Simulation summary

At the r²SCAN shifted to the HSE06 gap level, Sr$_3$TeO$_6$ (R$\bar{3}$) shows a n(E ⊥ c) at 589 nm of 1.84 and a refractive index at 589 nm for light polarized along c of 1.82. At the r²SCAN+U shifted to the HSE06 gap level, MgMn3O(PO4)3 (P21/m) shows a principal refractive index at 589 nm (12° from a) of 1.79, a n (λ = 589 nm, E at 24° to c) of 1.97 and a real part of the refractive index for E ∥ b at 589 nm of 1.98. At the r²SCAN shifted to the HSE06 gap level, K3Mg(CO3)(PO4) (Pmmn) shows an index of refraction along a at a wavelength of 589 nm of 1.59, a real part of the refractive index for E ∥ b at 589 nm of 1.52 and a refractive index at 589 nm for light polarized along c of 1.59. At the r²SCAN+U shifted to the HSE06 gap level, K$_3$MoO$_4$ (Pmn2$_1$) shows an index of refraction along a at a wavelength of 589 nm of 1.82, a real part of the refractive index for E ∥ b at 589 nm of 1.80 and a refractive index at 589 nm for light polarized along c of 1.80. At the r²SCAN shifted to the HSE06 gap level, Gd$_2$IrO$_6$ (P2$_1$2$_1$2$_1$) shows an index of refraction along a at a wavelength of 589 nm of 2.98, a real part of the refractive index for E ∥ b at 589 nm of 2.83 and a refractive index at 589 nm for light polarized along c of 2.77. According to r²SCAN shifted to the HSE06 gap, SiB$_3$ (Imma) has an index of refraction along a at a wavelength of 589 nm of 3.71, a real part of the refractive index for E ∥ b at 589 nm of 3.45 and a refractive index at 589 nm for light polarized along c of 3.01. At the r²SCAN+U+rVV10 shifted to the HSE06 gap level, Fe(CO$_3$)(O$_2$) (P1) shows a principal refractive index at 589 nm (28° from a) of 1.86, a refractive index at 589 nm for light polarized at 18° to b of 1.98 and a n (λ = 589 nm, E at 16° to c) of 2.32. According to r²SCAN+rVV10 shifted to the HSE06 gap, C10H4N4S4 (P21/c) has a principal refractive index at 589 nm (34° from a) of 2.23, a n (λ = 589 nm, E at 46° to c) of 2.71 and a real part of the refractive index for E ∥ b at 589 nm of 3.31. According to r²SCAN shifted to the HSE06 gap, LaNbRh$_2$Bi$_2$ (Pmn2$_1$) has an index of refraction along a at a wavelength of 589 nm of 5.90, a real part of the refractive index for E ∥ b at 589 nm of 6.28 and a refractive index at 589 nm for light polarized along c of 5.82. According to r²SCAN shifted to the HSE06 gap, CaZn$_3$(CO$_3$)$_4$ (R32) has a n(E ⊥ c) at 589 nm of 1.79 and a refractive index at 589 nm for light polarized along c of 1.60. According to r²SCAN+rVV10 shifted to the HSE06 gap, C$_{22}$H$_{34}$Al$_2$N$_2$ (P$\bar{1}$) has a principal refractive index at 589 nm (8° from a) of 1.56, a real part of the refractive index for E ∥ b at 589 nm of 1.76 and a refractive index (589 nm, nearly ⊥ ab plane) of 1.93. At the r²SCAN+U shifted to the HSE06 gap level, SrCa$_3$Mn$_3$TiO$_{12}$ (Amm2) shows an index of refraction along a at a wavelength of 589 nm of 2.72, a real part of the refractive index for E ∥ b at 589 nm of 2.67 and a refractive index at 589 nm for light polarized along c of 2.67. At the r²SCAN+rVV10 shifted to the HSE06 gap level, Pb$_2$CdO$_2$ICl (Cm) shows a n (λ = 589 nm, E at 49° to c) of 2.31, a real part of the refractive index for E ∥ b at 589 nm of 2.40 and a principal refractive index at 589 nm (16° from a) of 2.44. At the r²SCAN+rVV10 shifted to the HSE06 gap level, KAg$_2$AsSe$_3$S (Cm) shows a principal refractive index at 589 nm (8° from a) of 2.99, a refractive index (589 nm, nearly ⊥ ab plane) of 3.15 and a real part of the refractive index for E ∥ b at 589 nm of 3.62. At the r²SCAN shifted to the HSE06 gap level, GaSnF5 (C2/c) shows a real part of the refractive index for E ∥ b at 589 nm of 1.66, a RI (589 nm, ⊥ bc plane) of 1.70 and a refractive index at 589 nm for light polarized along c of 1.75. According to r²SCAN+rVV10 shifted to the HSE06 gap, Cs2BeSiS4 (Fddd) has an index of refraction along a at a wavelength of 589 nm of 2.04, a real part of the refractive index for E ∥ b at 589 nm of 1.96 and a refractive index at 589 nm for light polarized along c of 1.95. At the r²SCAN+rVV10 shifted to the HSE06 gap level, C$_{18}$H$_{16}$O$_5$S (P$\bar{1}$) shows a principal refractive index at 589 nm (40° from a) of 1.61, an index of refraction at 589 nm for light polarized almost perpendicular to the ac-plane of 1.91 and a n (λ = 589 nm, E at 34° to c) of 2.11. At the r²SCAN+rVV10 shifted to the HSE06 gap level, LaAuTeS (Pbcm) shows an index of refraction along a at a wavelength of 589 nm of 3.86, a real part of the refractive index for E ∥ b at 589 nm of 4.03 and a refractive index at 589 nm for light polarized along c of 4.48. According to r²SCAN shifted to the HSE06 gap, KAu(SO4)2 (C2/c) has a real part of the refractive index for E ∥ b at 589 nm of 1.64, a refractive index (589 nm, nearly ⊥ ab plane) of 1.95 and a principal refractive index at 589 nm (10° from a) of 2.06. According to r²SCAN+U+rVV10 shifted to the HSE06 gap, TlCoSbCl6 (P312) has a n(E ⊥ c) at 589 nm of 2.07 and a refractive index at 589 nm for light polarized along c of 2.03. At the r²SCAN shifted to the HSE06 gap level, KMnNpO6 (P312) shows a n(E ⊥ c) at 589 nm of 2.29 and a refractive index at 589 nm for light polarized along c of 1.92. According to r²SCAN shifted to the HSE06 gap, Ag$_4$SiSe$_4$ (Cm) has a n (λ = 589 nm, E at 24° to c) of 3.35, a real part of the refractive index for E ∥ b at 589 nm of 3.54 and a principal refractive index at 589 nm (18° from a) of 4.11. According to r²SCAN+rVV10 shifted to the HSE06 gap, C$_{13}$H$_{14}$ClN$_5$ (P$\bar{1}$) has a refractive index at 589 nm for light polarized at 26° to b of 1.57, a principal refractive index at 589 nm (20° from a) of 1.87 and a n (λ = 589 nm, E at 34° to c) of 2.11. At the r²SCAN+rVV10 shifted to the HSE06 gap level, C$_6$H$_7$NO$_5$ (P$\bar{1}$) shows a n (λ = 589 nm, E at 27° to c) of 1.47, a real part of the refractive index for E ∥ b at 589 nm of 1.74 and a refractive index at 589 nm nearly normal to the bc plane of 1.98.